C₂₈H₁₅N₅ (P1̄), pressure: 1.5 GPa | optB86b-vdW | DOS near E_F (about ±0.4 eV): 0.098 states/eV per atom
TiPt₂Ni (I4/mmm) | GGA-PBEsol | DOS near E_F (about ±0.4 eV): 0.806 states/eV per atom
HfZr₂NbS₈ (C222) | GGA-PBEsol | DOS near E_F (about ±0.4 eV): 0.374 states/eV per atom
Ti₂Ru₂CoCuAl₂ (I4̄) | r2SCAN meta-GGA | DOS near E_F (about ±0.4 eV): 0.421 states/eV per atom | energy relative to the P4̄m2 ordering with 100% unlike pairs: -12.06 meV per atom
VCuTe₂ (P2₁/m), ↑↑ spin arrangement | r2SCAN meta-GGA | DOS near E_F (about ±0.4 eV): 0.284 states/eV per atom | spin polarisation near the Fermi level: 81.70 % | largest on-site spin moment: 2.056 μB
Hf₄Ag₃PdCu₄ (Cmmm) | GGA-PBEsol | DOS near E_F (about ±0.4 eV): 0.444 states/eV per atom | Γ-point frequency of the computational cell's topmost phonon branch: 206.8 1/cm | relative energy vs. I4mm ordering: -0.272 meV per atom
Ag₅BiO₅ (C2/m) | r2SCAN meta-GGA | DOS near E_F (about ±0.4 eV): 0.324 states/eV per atom
ordered ZrPtSe₂.₅Te₁.₅ (Pm) | rev-vdW-DF2 | DOS near E_F (about ±0.4 eV): 0.282 states/eV per atom
Ti2W10Al3Cu (Fmm2), +1.5% biaxial strain in the (001) plane | HISS | DOS near E_F (about ±0.4 eV): 0.555 states/eV per atom
Ti₂Ag (Cmmm) | vdW-DF-cx | DOS near E_F (about ±0.4 eV): 1.536 states/eV per atom | spin polarisation near the Fermi level: 3.02 % | largest on-site spin moment: 0.352 μB
WTiSn₂Se₈ (C2/m), (001) in-plane biaxial strain of +1% | revTPSS (remark: doubtful: the average over energy may be far from the value at the Fermi level itself, and can even change the other way) | DOS near E_F (about ±0.4 eV): 0.491 states/eV per atom
ordered VMn₂Ge₀.₅Si₀.₅ (P4/mmm), ordered P4/mmm structure with 33% unlike-atom pairs | HSE06 hybrid DFT | DOS near E_F (about ±0.4 eV): 0.583 states/eV per atom
BaCoC2O6 (R-3m), no spin | optB86b-vdW | DOS near E_F (about ±0.4 eV): 0.329 states/eV per atom
ordered Hf₂.₅Ti₀.₅CN₂ (C2/m), +1.5% biaxial strain in (001), no Poisson relaxation | r2SCAN meta-GGA | DOS near E_F (about ±0.4 eV): 0.281 states/eV per atom | strain-induced change in total energy: 10.31 meV per atom | average in-plane stress (tensile positive): 9.476 GPa
NiPtGe4 (P21212) | HSE06 hybrid DFT | DOS near E_F (about ±0.4 eV): 0.282 states/eV per atom
Sr₂LaFe₃O₉ (P3̄m1), (0001) in-plane biaxial strain of -1% | GGA-PBEsol | DOS near E_F (about ±0.4 eV): 0.327 states/eV per atom | spin polarisation near the Fermi level: -52.08 % | largest on-site spin moment: 2.665 μB | strain-induced change in total energy: 2.699 meV per atom | average in-plane stress (tensile positive): -3.732 GPa; vs experimental value: unstrained Sr2LaFe3O9 (phase not stated): ordered moment 2.8 μB (for Fe, Fe5+ site, charge-ordered state, approximate, neutron diffraction)